Calculated properties

crystal & case & theory & remark & energy required to break the bond at T = 0 K [eV] \\
\hline
reaction TaCl$_{4}$(OCH$_{2}$CF$_{3}$)(g) → TaCl$_{4}$(g) + OCH$_{2}$CF$_{3}$(g) & - & r²SCAN-D4//ωB97X-D3(BJ) & not checked against measurements & 3.99 \\
gas-phase dissociation HfF4(PMe3) → HfF3(PMe3) + F & - & B2GP-PLYP-D3(BJ)//ωB97X-D3(BJ) & not checked against measurements & 6.99 \\
reaction GeClI$_{2}$(g) → GeI$_{2}$(g) + Cl(g) & - & r²SCAN-D4//ωB97X-D3(BJ) & not checked against measurements & 2.38 \\
gas-phase dissociation GeMe2F → GeMeF + CH3 & - & B2GP-PLYP-D3(BJ)//ωB97X-D3(BJ) & not checked against measurements & 1.63 \\
gas-phase dissociation Si(iPr)Cl3 → SiCl3 + iPr & - & ωB97M-V//ωB97X-D3(BJ) & not checked against measurements & 3.79 \\
gas-phase dissociation nacnac → CH3NC(CH3)CHCCH3 + NMe & parent molecule: the neutral radical of the N,N'-dimethyl-2,4-pentanediiminato ligand & B2GP-PLYP-D3(BJ)//ωB97X-D3(BJ) & not checked against measurements; spin-contaminated & 3.99 \\
reaction SbS(g) → Sb(g) + S(g) & - & ωB97M-V//ωB97X-D3(BJ) & not checked against measurements & 3.60 \\
reaction PbOCl(g) → PbCl(g) + O(g) & - & PBE0-D3(BJ)//ωB97X-D3(BJ) & not checked against measurements & 2.64 \\
gas-phase dissociation iPrOH → OiPr + H & parent molecule: isopropanol & ωB97M-V//ωB97X-D3(BJ) & not checked against measurements & 4.42 \\
gas-phase dissociation Ta(NtBu)H2 → Ta(NtBu)H + H & - & ωB97M-V//ωB97X-D3(BJ) & not checked against measurements; a ground state's spin is unsure; spin-contaminated; lacks the spin-orbit correction & 3.37 \\
the gas-phase dissociation GaMe(vinyl) → Ga(vinyl) + CH3 & - & ωB97M-V//ωB97X-D3(BJ) & not checked against measurements & 1.35 \\
the gas-phase dissociation FeH(CO)4 → FeH(CO)3 + CO & - & ωB97M-V//ωB97X-D3(BJ) & not checked against measurements & 1.19 \\
gas-phase dissociation ZrF2(NMe2)2 → ZrF(NMe2)2 + F & - & B2GP-PLYP-D3(BJ)//ωB97X-D3(BJ) & not checked against measurements & 6.72 \\
the gas-phase dissociation InMe(NHtBu) → InMe + NHtBu & - & ωB97M-V//ωB97X-D3(BJ) & not checked against measurements & 1.37 \\
the gas-phase dissociation AsH(SiH3) → AsH + SiH3 & - & ωB97M-V//ωB97X-D3(BJ) & not checked against measurements & 2.62 \\
gas-phase dissociation SnCl2(SMe2) → SnCl(SMe2) + Cl & - & ωB97M-V//ωB97X-D3(BJ) & not checked against measurements & 4.06 \\
gas-phase dissociation CoCl2(tmeda) → CoCl2 + tmeda & tmeda: tetramethylethylenediamine & ωB97M-V//ωB97X-D3(BJ) & not checked against measurements & 2.27 \\
reaction GaH$_{2}$(NH$_{2}$)(g) → GaH(NH$_{2}$)(g) + H(g) & - & r²SCAN-D4//ωB97X-D3(BJ) & not checked against measurements & 3.37 \\
reaction Zr(NH$_{2}$)$_{2}$(g) → Zr(NH$_{2}$)(g) + NH$_{2}$(g) & - & ωB97M-V//ωB97X-D3(BJ) & not checked against measurements; a ground state's spin is unsure; spin-contaminated & 4.24 \\
the gas-phase dissociation Ga(NHMe) → Ga + NHMe & - & CCSD(T)//ωB97X-D3(BJ) & not checked against measurements & 3.39 \\
the gas-phase dissociation AlO(OH) → Al(OH) + O & - & ωB97M-V//ωB97X-D3(BJ) & not checked against measurements & 4.20 \\
reaction Ni(C$_{2}$H$_{4}$)(CO)(g) → Ni(C$_{2}$H$_{4}$)(g) + CO(g) & - & B2GP-PLYP-D3(BJ)//ωB97X-D3(BJ) & not checked against measurements & 2.63 \\
gas-phase dissociation SnCl3(OSiMe3) → SnCl2(OSiMe3) + Cl & - & PBE0-D3(BJ)//ωB97X-D3(BJ) & not checked against measurements & 3.56 \\
gas-phase dissociation dmap → CH2NMe2 + MeCHO & parent molecule: 1-dimethylamino-2-propoxyl radical & PBE0-D3(BJ)//ωB97X-D3(BJ) & not checked against measurements & 0.13 \\